Simulation summary

crystal & space group & functional & mean atomic volume [Å³/atom] \\
\hline
TaCN3 & Pmn21 & r²SCAN+rVV10 & 11.8 \\
β-mercury(II) chromate & - & r2SCAN & 15.0 \\